DFT results

DFT-r2SCAN gives Fe₇Ni (#229) an imaginary part of the interband dielectric function averaged over 800–2500 nm of 31.6, a mean absorption cross section per unit volume of a small sphere in water at wavelengths from 700 to 1350 nm of 5.3 μm² per μm³ and a mean absorption cross section per unit volume of a small sphere in water at wavelengths from 400 to 700 nm of 15.3 μm² per μm³.
DFT-PBEsol predicts that Y₆In₂O (#225) has a shear modulus G of 39 GPa and a tensile modulus of 99 GPa.